Calculated properties

formula & symmetry & theory & result \\
\hline
KLiBeCl4 & P21/m & r²SCAN & n-type DOS effective mass 0.46 m_0; conduction-band effective DOS at 300 K 7.9e+18 cm⁻³; energy of the next conduction band above the lowest one 1.19 eV; hole effective mass 2.2 m_0; hole density-of-states effective mass 5.2 m_0; N_v at 300 K 3e+20 cm⁻³ \\
Ag2CdSiSe4 & I-42m, no. 121 & r2SCAN+rVV10 & n-type DOS effective mass 0.12 m_0; conduction-band effective DOS at 300 K 1.1e+18 cm⁻³; energy of the next conduction band above the lowest one 1.71 eV; hole effective mass 0.93 m_0; hole density-of-states effective mass 2.5 m_0; N_v at 300 K 1e+20 cm⁻³ \\
Ba3La2UN6 & C2/m, no. 12 & r²SCAN & n-type DOS effective mass 1.4 m_0; conduction-band effective DOS at 300 K 4.3e+19 cm⁻³; energy of the next conduction band above the lowest one 0.55 eV; hole effective mass 0.88 m_0; hole density-of-states effective mass 2.4 m_0; N_v at 300 K 9.6e+19 cm⁻³ \\
C4H6MnO5 & Pna2_1, no. 33 & r2SCAN+U+rVV10 & n-type DOS effective mass 2.7 m_0; conduction-band effective DOS at 300 K 1.1e+20 cm⁻³; separation between the lowest conduction band and the next one of the same spin 0.11 eV; hole effective mass 26 m_0; hole density-of-states effective mass 12 m_0; N_v at 300 K 1.1e+21 cm⁻³ \\
RbNdSe4 & P4/nbm, no. 125 & r2SCAN+rVV10 & n-type DOS effective mass 1.9 m_0; conduction-band effective DOS at 300 K 6.8e+19 cm⁻³; energy of the next conduction band above the lowest one 0.32 eV; hole effective mass 0.47 m_0; hole density-of-states effective mass 1.0 m_0; N_v at 300 K 2.7e+19 cm⁻³ \\
SrGa2Te4 & Cccm, no. 66 & r2SCAN+rVV10 & n-type DOS effective mass 0.24 m_0; conduction-band effective DOS at 300 K 2.9e+18 cm⁻³; energy of the next conduction band above the lowest one 1.39 eV; hole effective mass 0.59 m_0; hole density-of-states effective mass 1.3 m_0; N_v at 300 K 3.7e+19 cm⁻³ \\
Sb2XeF14 & P-1, no. 2 & r2SCAN+rVV10 & n-type DOS effective mass 8.4 m_0; conduction-band effective DOS at 300 K 6.1e+20 cm⁻³; energy of the next conduction band above the lowest one 0.05 eV; hole effective mass 39 m_0; hole density-of-states effective mass 19 m_0; N_v at 300 K 2.1e+21 cm⁻³ \\
KSrAsO4 & P2_12_12_1, no. 19 & r²SCAN & n-type DOS effective mass 0.46 m_0; conduction-band effective DOS at 300 K 7.9e+18 cm⁻³; energy of the next conduction band above the lowest one 1.25 eV; hole effective mass 10 m_0; hole density-of-states effective mass 12 m_0; N_v at 300 K 1e+21 cm⁻³ \\